Simulation summary

formula	system	functional	remark	result
AlGaS2Se monolayer of the α-In2Se3 structure type, stacked S-Al-Se-Ga-S upward from the bottom	the polar form is the one with its fourfold metal below, in a form with sixfold metals and the middle anion centred (AbCaB), on its own relaxed lattice	r2SCAN+rVV10	not checked against measurements	energy relative to the polar phase 2.04 meV per 5-atom cell
1L AlInS3 (α-In2Se3 prototype, bottom→top S-Al-S-In-S)	the polar form is the one with its fourfold metal below, in a form with the polarity reversed, on its own relaxed lattice	PBEsol	not checked against measurements	energy relative to the polar phase 84.81 meV per 5-atom cell
α-In2Se3-type monolayer of Ga2Se2Te (Se-Ga-Se-Ga-Te from the bottom)	the polar form is the one with its fourfold metal below, in a form with the polarity reversed, on its own relaxed lattice	r2SCAN+rVV10	not checked against measurements; the gap closes away from the polar form, so it's sensitive to the k-mesh	energy relative to the polar phase 22.22 meV per 5-atom cell
AlInSeTe2 monolayer of the α-In2Se3 structure type, stacked Te-Al-Se-In-Te upward from the bottom	the polar form is the one with its fourfold metal below, in a form with the polarity reversed, on its own relaxed lattice	r2SCAN+rVV10	not checked against measurements	energy relative to the polar phase 277.17 meV per 5-atom cell
1L AlGaTe3 (α-In2Se3 prototype, bottom→top Te-Al-Te-Ga-Te)	the polar form is the one with its fourfold metal below, in a form with sixfold metals and the middle anion off-centre, on its own relaxed lattice	r²SCAN	not checked against measurements; the gap closes away from the polar form, so it's sensitive to the k-mesh; the polar form is unstable	energy relative to the polar phase 10.75 meV per 5-atom cell
1L AlGaSe3 (α-In2Se3 prototype, bottom→top Se-Al-Se-Ga-Se)	the polar form is the one with its fourfold metal below, in a form with sixfold metals and the middle anion off-centre, on the polar form's lattice	r2SCAN+rVV10	not checked against measurements	energy relative to the polar phase 25.81 meV per 5-atom cell
monolayer In2SeTe2 in the α-In2Se3 structure with atomic sequence Te–In–Se–In–Te from bottom to top	lowest form kept from a search in a 3×1 cell, on the polar form's lattice, space group C2	r2SCAN+rVV10	not checked against measurements; only roughly relaxed, and may have returned to the polar or another known form	energy relative to the polar phase 49.00 meV per 5-atom cell; absolute potential difference between the vacua on its two sides 0.02 V; height difference h between the uppermost and lowermost atomic planes 7.36 Å
Ga2Te3 (monolayer, structure type α-In2Se3)	in a form with sixfold metals and the middle anion centred (AbCaB), on its own relaxed lattice	LDA	not checked against measurements; rough, as the gap is nearly or fully closed; the gap closes away from the polar form, so it's sensitive to the k-mesh; the polar form is unstable	energy relative to the polar phase 121.67 meV per 5-atom cell
GaInSeTe2 monolayer of the α-In2Se3 structure type, stacked Te-Ga-Se-In-Te upward from the bottom	the polar form is the one with its fourfold metal below, in a form that is polar, but stacked as AbBaC, on the polar form's lattice	PBEsol	not checked against measurements; the gap closes away from the polar form, so it's sensitive to the k-mesh	energy relative to the polar phase 22.10 meV per 5-atom cell
monolayer Ga2SSe2 in the α-In2Se3 structure with atomic sequence Se–Ga–S–Ga–Se from bottom to top	in a form with both metals fourfold, on its own relaxed lattice	PBEsol	not checked against measurements	energy relative to the polar phase 57.06 meV per 5-atom cell
single quintuple layer of In2SSe2 in the α-In2Se3 type with S-In-Se-In-Se atomic sheets from the bottom	the polar form is the one with its fourfold metal below, in a form with sixfold metals and the middle anion off-centre, on its own relaxed lattice	PBEsol	not checked against measurements	energy relative to the polar phase -62.64 meV per 5-atom cell
In2Te3 (monolayer, structure type α-In2Se3)	in a form with sixfold metals and the middle anion off-centre, on its own relaxed lattice	r²SCAN	not checked against measurements	energy relative to the polar phase 75.01 meV per 5-atom cell